At the r2SCAN-D4//ωB97X-D3(BJ) level, dissociative electron ionisation of an isolated SF₂Br molecule giving neutral SF₂, Br⁺ and 2 outgoing electrons (remark: not checked against measurements) shows a thermochemical reaction threshold ΔE(0 K) of 12.88 eV. According to r2SCAN + T-matrix and Boltzmann transport, tin-site zinc in tetragonal rutile tin dioxide (charge -2, no free-carrier scattering, 1e20 defects/cm³) (remark: this method missed its lab check on dopants that give free carriers; the change in the bonds probably reaches beyond the atoms calculated) has a ⟨τ_ph-def⁻¹⟩ at 1.5 THz (mass difference only) of 0.16 ns⁻¹, a ⟨τ_ph-def⁻¹⟩ at 2 THz (mass difference only) of 0.54 ns⁻¹, a ⟨τ_ph-def⁻¹⟩ at 3 THz (mass difference only) of 3.6 ns⁻¹, a ⟨τ_ph-def⁻¹⟩ at 4 THz (mass difference only) of 19 ns⁻¹, a ⟨τ_ph-def⁻¹⟩ at 6 THz (mass difference only) of 34 ns⁻¹ and a ⟨τ_ph-def⁻¹⟩ at 8 THz (mass difference only) of 28 ns⁻¹. According to LAK on r2SCAN geometries, sulfur-doped GaAs (F-43m) with a dopant concentration of 6.9×10²⁰ atoms/cm³ (3.12% of the arsenic replaced) (periodic array of neutral dopants, at the undoped r2SCAN lattice, no spin-orbit coupling) (remark: not checked against measurements; the sampled k-points may miss some valleys) has a Fermi energy measured from the bottom of the conduction band in the dopant-free host with as many added electrons and a uniform neutralizing background of 0.592 eV. According to r2SCAN with semicore states, a Zn atom (bonded to 4 O at 1.94 to 2.00 Å) in a-InGaZnO₄ (low density, 4.75 g/cc) (defect-free, quenched sample 6) (remark: such values missed their lab check; a learned potential made the glass) has a ⁶⁷Zn quadrupolar coupling constant C_Q of 10.5 MHz. At the PBEsol level, atomic carbon adsorbed on the (0001) surface of ruthenium (Ru) [P6₃/mmc, No. 194] (unreconstructed, with the A step (close-packed, with a square microfacet), on the vicinal (01-19) surface with terraces 10.5 Å wide on average, between A and B steps in turn, one C per 8.1 Å of step, with C in the terrace's middle, in an hcp hollow, bonded to 3 Ru of the terrace) shows a height h above the ideal (unrelaxed) terrace of 0.99 angstrom and a shortest C-Ru interatomic distance of 1.92 angstrom. According to rev-vdW-DF2//r2SCAN+rVV10, the reaction O-H* + Ru(cymene)(chd) → O-Ru(chd)(cymene·H)* (Ru(cymene)(chd) = (1,3-cyclohexadiene)(p-cymene)ruthenium) at a full inhibitor layer of (dimethylamino)trimethylsilane (bound by SiMe3(NMe2) + H* → SiC3H9* + C2H7N; 2.8 per nm²) on amorphous SiO₂ surface with an OH density of 4.1 nm⁻² (1.45 nm² cell) (remark: not checked against measurements; from a constrained structure, not a true saddle; includes a rearrangement of the surface; one patch of a glass that a learned potential made; the slab has a lower form) has a transition-state energy relative to the separated reactants of 4.15 eV, an energy barrier with respect to the adsorbed state of 4.73 eV and an increase in TS energy caused by the inhibitor, relative to the uninhibited surface, each at its best site of 3.89 eV. According to r2SCAN + a Boltzmann size-effect model, Ta3Be2 [P4/mbm] (averaged over orientations, single crystal with fully diffuse surfaces) (remark: not checked against measurements; its bulk resistivity comes from a calculation that missed its lab check; the phonons aren't converged) has a 295 K resistivity of a square nanowire, 5 nm × 5 nm cross-section of 52.4 uOhm cm, a 295 K resistivity of a square nanowire, 10 nm × 10 nm cross-section of 42.1 uOhm cm, a 295 K resistivity of a square nanowire, 20 nm × 20 nm cross-section of 37.2 uOhm cm and a 295 K resistivity of a square nanowire, 50 nm × 50 nm cross-section of 34.4 uOhm cm. At the PBEsol on HSE06 geometries level, the tin-fluorine pair (Sn_Si–Fᵢ) in silicon (Si) (charge 0, spin 1/2, about Cs symmetry, nucleus: Si with 4 Si at 2.36 Å, 4.45 Å from the atom with the most spin, mean of 3 alike) (remark: this charge is never the stable one; probably depends on the cell's size; the isotropic part lacks core polarization) shows an A_iso(²⁹Si) of -32.7 MHz and a ²⁹Si dipolar hyperfine coupling T (A∥ = a_iso + 2T) of 0.18 MHz.